We ran HSE06+D3 on Mo7TeF48 (No. 71) and found that its computed least direct gap is 6.14 eV, its density is 2.83 g/cm³ and its energy above competing phases is 21 meV/atom.
When MgCd2ZnSe4 (No. 82) is calculated with r2SCANh, the computed least direct gap is 2.29 eV, the density is 4.94 g/cm³ and the energy above competing phases is 8 meV/atom.
When YTa7O19 (No. 188) is calculated with HSE06 hybrid DFT, the computed least direct gap is 4.83 eV.
We ran HSE06 hybrid DFT on MgSb2O4 (P42/mbc) and found that its computed least direct gap is 3.42 eV.
When PrCdAsO (P4/nmm) is calculated with HSE06+D3 (remark: 4f levels left out), the computed least direct gap is 1.91 eV and the computed band gap with spin-orbit coupling is 1.76 eV.
We ran r2SCAN+U on SrNi2V2O8 (No. 110) and found that its computed least direct gap is 3.22 eV.
We ran HSE06 hybrid DFT on HgAs2O6 (No. 162) and found that its computed least direct gap is 3.52 eV.
We ran HSE06 hybrid DFT on AgPb4O4Cl (No. 85) and found that its computed least direct gap is 3.42 eV.
When Mg2HgZn2Se5 (No. 119) is calculated with r2SCAN+rVV10, the computed least direct gap is 1.41 eV.
We ran HSE06 hybrid DFT on trigonal Na4Ti5O12 and found that its computed least direct gap is 4.28 eV.
We ran HSE06 hybrid DFT on CrVO4-type TlPO4 and found that its computed least direct gap is 2.98 eV.
We ran HSE06 hybrid DFT on SrMg5P4 (No. 164) and found that its computed least direct gap is 2.64 eV, its computed band gap with spin-orbit coupling is 1.88 eV, its density is 2.61 g/cm³ and its energy above competing phases is 22 meV/atom.
When Ba5P4 (Cmce) is calculated with HSE06 hybrid DFT, the computed least direct gap is 1.76 eV and the computed band gap with spin-orbit coupling is 1.54 eV.
We ran HSE06 hybrid DFT on RbTmW2O8 (P-3m1) (remark: 4f levels left out) and found that its computed least direct gap is 6.38 eV.
When Tl2HgSnTe4 (I-42m) is calculated with HSE06 hybrid DFT, the computed least direct gap is 0.82 eV and the computed band gap with spin-orbit coupling is 0.40 eV.
When MnGe2Se4 (No. 12) is calculated with HSE06 hybrid DFT, the computed least direct gap is 0.52 eV.
When BaCaMg2P2F2 (No. 129) is calculated with HSE06 hybrid DFT, the computed least direct gap is 2.30 eV and the computed band gap with spin-orbit coupling is 2.27 eV.
When LiSbF6 (No. 148) is calculated with HSE06 hybrid DFT, the computed least direct gap is 7.80 eV and the computed band gap with spin-orbit coupling is 7.76 eV.
We ran HSE06 hybrid DFT on Cu2SnSe2S (No. 36) and found that its computed least direct gap is 0.62 eV, its computed band gap with spin-orbit coupling is 0.59 eV, its density is 5.36 g/cm³ and its energy above competing phases is 19 meV/atom.
When MgTiF6 (Fm-3m) (no spin) is calculated with PBE0, the computed least direct gap is 7.74 eV and the density is 2.71 g/cm³.
When Na5TbMo4O16 (No. 88) is calculated with HSE06 hybrid DFT (remark: 4f levels left out), the computed least direct gap is 5.39 eV.
We ran HSE06 hybrid DFT on Ca(OH)Cl (No. 186) and found that its computed least direct gap is 6.98 eV.
We ran HSE06 hybrid DFT on In(SH)S (Pmn21) and found that its computed least direct gap is 2.05 eV and its computed band gap with spin-orbit coupling is 2.00 eV.
When AgHgBr3 (No. 36) is calculated with HSE06 hybrid DFT, the computed least direct gap is 2.09 eV.